La7O8Te2 (I4mm) by r2SCAN+D4 (remark: the magnetic order is undecided) -> net spin moment 0.04 μB per atom
tetragonal Na4KCs2SbTe2 (I4/mmm) by HSE06+D3 -> net spin moment 0.00 μB per atom
tetragonal Al3AgAs2Te2 (P-4m2) by r2SCAN+rVV10 -> net spin moment 0.00 μB per atom
triclinic Ti9N7 (P-1) by r2SCAN -> net spin moment 0.00 μB per atom
triclinic PdNi7Si8 (P-1) by r2SCAN -> net spin moment 0.00 μB per atom
orthorhombic UBaO4 (Pbcm) by r2SCANh -> net spin moment 0.00 μB per atom
rhombohedral SnNiF6 (R-3) by r2SCAN -> net spin moment 0.00 μB per atom
hexagonal TlHf3B5 (P-6m2) by r2SCAN -> net spin moment 0.00 μB per atom
orthorhombic Zn2O2H2 (Pmn21) by r2SCAN -> net spin moment 0.00 μB per atom
trigonal Ba2O (P-3m1) by r2SCAN+rVV10 -> net spin moment 0.00 μB per atom
orthorhombic NbLaO4 (Pbcn) by r2SCAN+rVV10 -> net spin moment 0.00 μB per atom
rhombohedral Nb3CaC4 (R-3m) by r2SCAN -> net spin moment 0.00 μB per atom
triclinic Ti8Na8S31 (P1) by r2SCAN+rVV10 -> net spin moment 0.00 μB per atom
cubic As2S3 (I213) by r2SCAN+rVV10 -> net spin moment 0.00 μB per atom
BSI (Pca21) by r2SCAN+rVV10 -> net spin moment 0.00 μB per atom
TaW2ReAs (P4/nmm) by r2SCAN -> net spin moment 0.00 μB per atom
orthorhombic Cd2MgTe3 (Imm2) by HSE06 -> net spin moment 0.00 μB per atom
rhombohedral Co3NaGeO8 (R-3m) by r2SCAN (remark: the magnetic order is undecided) -> net spin moment 0.15 μB per atom
orthorhombic Ni2Hf3Si3 (Cmcm) by r2SCAN -> net spin moment 0.00 μB per atom
tetragonal ReBa2TlO6 (I4/m) by r2SCAN -> net spin moment 0.00 μB per atom
Y2Te3 (Ia-3) by r2SCAN+rVV10 -> net spin moment 0.00 μB per atom
MgTiN2 (P4/mmm) by r2SCAN -> net spin moment 0.00 μB per atom
K2CuNiO4 (Pmn21) by r2SCAN+U -> net spin moment 0.00 μB per atom
orthorhombic Al2MnB (Pmmm) by r2SCAN -> net spin moment 0.00 μB per atom
tetragonal Ta4AlCuTe4 (P422) by r2SCAN+rVV10 -> net spin moment 0.00 μB per atom
ScPd5Ga2 (I4/mmm) by r2SCAN -> net spin moment 0.00 μB per atom
Li8Ag31AuF40 (P1) by r2SCAN -> net spin moment 0.00 μB per atom
rhombohedral Ti2PTe2 (R-3m) by r2SCAN+rVV10 -> net spin moment 0.00 μB per atom
cubic Pd24Y8B (Pm-3m) by r2SCAN -> net spin moment 0.00 μB per atom
Ag3InF6 (R3) by r2SCAN+rVV10 -> net spin moment 0.00 μB per atom
cubic TaTlF6 (Pa-3) by r2SCAN -> net spin moment 0.00 μB per atom
orthorhombic CoPO4 (Cmcm) by r2SCAN -> net spin moment 0.00 μB per atom